Computed values

the gas-phase ion-pair formation e⁻ + TiCpMe → TiMe⁺ + Cp⁻ + e⁻ by r2SCAN-D4//ωB97X-D3(BJ) (remark: not checked against measurements) -> thermodynamic energy threshold E_thr at 0 K 9.00 eV
gas-phase ion-pair formation e⁻ + SiH3(dmae) → SiH2(dmae)⁺ + H⁻ + e⁻, dmae: 2-dimethylaminoethoxo by r2SCAN-D4//ωB97X-D3(BJ) (remark: not checked against measurements) -> thermodynamic energy threshold E_thr at 0 K 7.53 eV